First-principles data

[one-shot HSE06 on r2SCAN+rVV10 orbitals and geometries] a free-standing (-111) film of 6 cation layers cut from monoclinic (P21/c) HfO2, bare, doped with 1 La for Hf and 1 interstitial H per 44 Å² cell, dopants in the outermost cation layer (remark: not checked against measurements; the k-mesh can miss a band edge): ionisation energy (face near the dopants) = 6.21 eV, ionisation energy (far face) = 7.60 eV, electron affinity (face near the dopants) = 0.88 eV, electron affinity (far face) = 2.26 eV, calculated band gap (counting any surface states) = 5.33 eV
[one-shot HSE06 on r2SCAN+rVV10 orbitals and geometries] free-standing Hf0.5Zr0.5O2 slab (parent phase: tetragonal P42/nmc, orientation: (100), cation layers: 8), indexed on a 3.6 × 3.6 × 5.2 Å cell, Hf and Zr in alternate planes, in-plane lattice relaxed, with areas as cut, bare (remark: not checked against measurements; the film left that phase as it relaxed, and what it became depends on the search; the k-mesh can miss a band edge): ionisation energy (mean of both faces) = 7.61 eV, electron affinity (mean of both faces) = 1.98 eV, calculated band gap (counting any surface states) = 5.63 eV